Calculated properties

crystal; case; functional; remark; ¹⁷O quadrupolar coupling constant C_Q [MHz]; η_Q
amorphous InGaZnO4; "O atom (neighbours Ga at 1.91 Å (which has 3 O), Zn at 2.02 Å (4 O), Zn at 2.07 Å (4 O), Zn at 2.08 Å (4 O); 2.74 Å from the defect) at an O vacancy (charge 0; the missing O was bonded to 2 Ga and 1 Zn; nearest metals Ga at 1.4 Å, Ga at 1.5 Å, Zn at 2.8 Å, In at 2.9 Å and In at 3.4 Å)"; HSE06 on r²SCAN geometries; "such values missed their lab check; a learned potential made the glass; includes a lasting rearrangement of the glass"; -3.17; 0.75